r2SCAN-L predicts that lithium zirconium rhodium silicide (LiZrRhSi) (F-43m) has an electron effective mass of 0.88 electron masses.
PBEsol gives the Eu-Mg-La compound EuMg2La (Fm-3m) a volume of 30 Å³ per atom.